LAK on r2SCAN geometries run on amorphous gallium-zinc oxide (1:5 Ga:Zn), O atom (bonded to 4 Zn; 3.57 Å from the defect) (the higher in coupling of 2 such) at an O vacancy holding one H (charge -1; as H on metal; the missing O was bonded to 4 Zn; nearest metals Zn at 1.4 Å, Zn at 1.6 Å, Zn at 1.8 Å, Zn at 2.2 Å and Zn at 3.6 Å) (remark: such values missed their lab check; a learned potential made the glass; metals trap two of the electrons, and in HSE06 such forms are almost never as stable as charge +1) finished: NQCC C_Q for ¹⁷O = 3.32 MHz
PW6B95-D3(BJ)//ωB97X-D3(BJ) run on entrance-channel complex of the gas-phase MoOCl4 + c-(OSiH2OSiH2OSiH2OSiH2) → MoO(OSiH2OSiH2OSiH2OSiH2Cl)Cl3 reaction, singlet; second reactant: a molecular model of a siloxane ring of four Si; surface modeled: silica (remark: not checked against measurements) finished: enthalpy relative to the separated reactants at 298 K = -47.1 kJ/mol
r2SCAN run on N_O in amorphous In-Ga oxide (In:Ga = 3:1), defect charge state 0, N forming bonds of 1.89 Å with Ga and of 2.25 and 2.27 Å with In (remark: a learned potential made the glass) finished: AIM charge q(N) of that atom = -1.11 e
PBEsol ΔSCF on r2SCAN+rVV10 geometries run on dried a-SiO2 with strained, exposed Si atoms and 1.4 free OH groups per nm², C atom (in CO; bonded to O, and to O and Si of the surface) of reacted CO (inserted into a surface Si-O bond), coverage 0.69 × 10¹⁴ cm⁻² (remark: not checked against measurements; one small patch, and a learned potential made the glass; the surface is metastable, as it has a lower form; other products may be lower; less sure, as electrons probably drifted into a level that the hole pulls down) finished: C 1s core-level shift with respect to O-bound C in gaseous CO = -2.05 eV
RPBE//r2SCAN+rVV10 run on Si(111), with one H on each top Si atom, etch step (*Si)2Si(OH)2 + H2O(g) + NH3(g) → (*Si)Si(OH)3 + *SiH + NH3(g) (H2O breaking the Si-Si back bond, with NH3 as the proton's relay; once the site has reacted with 1 H2O), 1.15 nm² cell (remark: not checked against measurements) finished: ΔEco-ads of the two molecules prior to reaction (negative means binding) = -0.43 eV, reaction energy from the separated reactants to the separated products = -0.26 eV, ΔE_rxn (separated reactants → adsorbed products, before desorption) = -0.53 eV, energy to desorb the gaseous product = 0.27 eV
HSE06+rVV10 on r2SCAN+rVV10 geometries run on Al adatom on free-standing graphene with a hexavacancy (one six-membered ring missing) whose 6 rim atoms are replaced by N (remark: the same calculation in r2SCAN+rVV10 missed its lab check) finished: E_bind at the most favourable binding site, free-atom reference, positive when bound = 4.21 eV, most favourable site energy, adatom on the perfect sheet taken as zero = -3.08 eV
rev-vdW-DF2 run on hydroxylated bixbyite-phase Y2O3(111) with 3.1 × 10¹⁴ bridging OH per cm², band of the bend of OH bonded to three Y (the higher in wavenumber of 2 such; 6 modes per cell), lateral cell size 1.9 nm² (remark: such values missed their lab check in r2SCAN+rVV10) finished: intensity-weighted average harmonic wavenumber = 564 cm⁻¹
r2SCAN ΔSCF on HSE06 geometries run on amorphous In3GaZn2O8 capped with amorphous HfO2, O atom (bonded to 1 Sn at 2.06 Å, 1 Zn at 2.22 Å and 2 In at 2.25 to 2.40 Å; bonded to the added Sn; 4.5 Å into the amorphous In3GaZn2O8 from the interface) at Sn on In's site with added H (charge +2; 4.4 Å into the amorphous In3GaZn2O8 from the interface) in a stack (remark: atoms' shifts narrowly missed their lab check; one small model of the interface) finished: EB(O 1s, with defect) − EB(O 1s, same atom without defect) = 0.67 eV
LDA run on Ruddlesden-Popper Sr5Ti4O13, (001) film at -1% biaxial strain, space group Ccce, the ideal Ruddlesden-Popper cell's axes a ≤ b (remark: not checked against measurements) finished: unit cell parameter a = 3.809 angstrom, cell length b = 3.809 angstrom, unit-cell dimension c = 35.782 angstrom, formula-unit volume = 259.62 Å³, average cation–anion–cation bond angle between linked octahedra = 172.7 degrees
B2GP-PLYP-D3(BJ)//ωB97X-D3(BJ) run on gaseous OPh, name: phenoxyl radical (remark: spin-contaminated) finished: adiabatic IP = 8.39 eV, EA (adiabatic) = 2.40 eV
PBE0-D3(BJ)//ωB97X-D3(BJ) run on gas-phase dissociative ionization e⁻ + BMe2(SMe) → BMe2⁺ + SMe + 2 e⁻ (remark: not checked against measurements) finished: 0 K thermochemical threshold energy = 10.53 eV
CCSD(T)//ωB97X-D3(BJ) run on reaction GaCl2(PH3)(g) + e⁻ → GaCl2⁺(g) + PH3(g) + 2e⁻ (remark: not checked against measurements) finished: 0 K thermochemical threshold energy = 8.55 eV
HSE06-D3(BJ)//r2SCAN+rVV10 run on Mo(CO)5* on a-Ta2O5 (4.7 OH/nm², formed via Mo(CO)6 → Mo(CO)5* + CO), reaction Mo(CO)5* + H2 → Mo(CO)4(H2)* + CO, lateral cell area: 1.27 nm² (remark: not checked against measurements; one patch of a glass that a learned potential made; the adsorbed and transition states count from slightly different forms of the surface; the ligand could probably leave far faster unaided; the reference surface relaxed to a lower form; the saddle may be that of another motion; the slab has a lower form) finished: transition-state energy relative to the adsorbed state = 1.00 eV
r2SCAN run on amorphous In-Ga-Zn oxide (In:Ga:Zn = 2:1:3), Ga atom (bonded to 5 O at 1.86 to 2.33 Å), defect-free, quenched sample 1 (remark: such values missed their lab check; a learned potential made the glass) finished: gallium-71 quadrupolar coupling C_Q = -16.5 MHz, ηQ = 0.80
transition-state theory on optB88-vdW//r2SCAN+rVV10 run on amorphous HfO2 film surface with an areal OH density of 6.7/nm², H2 adsorbed on a full inhibitor layer of acetic acid (bound by AcOH + OH* → C2H3O2* + H2O; 6.7 per nm²), lateral cell area: 1.19 nm² (remark: r2SCAN+rVV10 missed its lab check on layers' densities and losses; one patch of a glass that a learned potential made) finished: activation energy of non-dissociative desorption at 250 °C (Arrhenius) = 0.04 eV, lg(k_des/s⁻¹), molecular desorption, T = 150 °C = 12.0, lg(k_des/s⁻¹), molecular desorption, T = 250 °C = 12.1, lg(k_des/s⁻¹), molecular desorption, T = 350 °C = 12.2, lg(k_des/s⁻¹), molecular desorption, T = 450 °C = 12.2
r2SCAN run on a-In–Ga–Zn–O with cation ratio In:Ga:Zn = 1:3:2, O atom (bonded to 2 In and 1 Zn; 3.63 Å from the defect) at an O vacancy (charge +2; the missing O was bonded to 1 In, 1 Ga and 1 Zn; nearest metals Zn at 2.4 Å, In at 2.9 Å, Ga at 3.2 Å, Ga at 3.3 Å and Ga at 3.4 Å) (remark: not checked against measurements; a learned potential made the glass; without the cell's charged background, about 0.2 eV higher per unit of positive charge; with the core hole its sign may differ) finished: initial-state chemical shift of the O 1s binding energy from its mean in the defect-free film = -0.57 eV, defect-induced initial-state shift in the O 1s binding energy of the same atom = 0.14 eV
r2SCAN+rVV10//rev-vdW-DF2 run on SiH3(ads) → SiH2(ads) + H(ads) on the Ir(111) surface (remark: the same calculation in rev-vdW-DF2 missed its lab check; no saddle was found on the path) finished: E_max(proposed path) − E(adsorbed reactant) = 0.00 eV
r2SCAN + transition-state theory run on a-In2O3 with interstitial H, average of all samples (remark: a learned potential made the glass; the activation energy is too high, to judge by measurements) finished: Ea(D) of the defect (q = +1, 100–400 °C) = 1.29 eV
BEEF-vdW on rescaled rev-vdW-DF2 geometries run on substitutional Cu on one Sc site 4.8 Å below the Sc-terminated ScSi(010) surface, axes c < a < b, Cu relaxes off the site (remark: the same calculation in rev-vdW-DF2 missed its lab check on pure metals; run without spin, though it may be magnetic) finished: substitution energy E_sub (Cu on the Sc site, elemental solid reference states) = 2.59 eV
rev-vdW-DF2 run on the reaction Nb(CH3)3Cl2* → Nb(CH3)2Cl2* + CH3* on Si-terminated NbSi2(10-12) (remark: this method missed its lab check) finished: intrinsic activation energy of the surface step, from the adsorbed reactant = 0.16 eV, TS energy vs. gas-phase reactant = -1.55 eV
r2SCAN with spin–orbit coupling + Boltzmann transport with a constant relaxation time run on MgZn2-type Re2Y, structure optimized with r2SCAN (remark: the same calculation in r2SCAN missed its lab check on Hall coefficients for a constant mean free path; the mean Hall coefficient's sign depends on the scattering that is assumed) finished: 295 K ordinary Hall coeff. (low field, B along a, − for electrons, + for holes) = 2.14 ×10⁻¹⁰ m³/C, ordinary Hall resistivity per unit field ρH/B at 295 K for weak B along c (negative for electron-like conduction) = 6.77 ×10⁻¹⁰ m³/C, ordinary ⟨RH⟩ (295 K, B → 0, orientation average) = 3.68 ×10⁻¹⁰ m³/C
HSE06 run on Al7GaN8 in Cm, No. 8, Mo incorporated on the Ga sublattice (MoGa), chemically ordered alloy, elemental reservoirs (Δμi = 0 for all species) (remark: a hybrid suits this metal reservoir poorly; not checked against measurements) finished: ΔHf (EF = E_VBM + Eg/2) = 2.58 eV, favoured charge state with the Fermi energy at the middle of the band gap = 1 e, formation energy at the VBM for charge state +3 = -2.56 eV, formation energy at the VBM for charge state +2 = -1.60 eV, formation energy at the VBM for charge state +1 = -0.04 eV, formation energy at the VBM for charge state 0 = 3.70 eV
RPBE on r2SCAN geometries run on Mo in Im-3m, Os on Mo's site at the top of the slip by 1/2[1-11] on (110) (remark: not checked against measurements) finished: E_seg at the site nearest the fault plane, negative for binding = -0.430 eV
r2SCAN run on In2Ca in P6_3/mmc, No. 194, structure optimized with r2SCAN finished: G/A (ballistic) across (0001) = 0.0671 ×10¹⁵ S/m², G/A (ballistic) across (10-10) = 0.112 ×10¹⁵ S/m², G/A (ballistic) across (11-20) = 0.113 ×10¹⁵ S/m², G/A (ballistic) across (10-11) = 0.105 ×10¹⁵ S/m²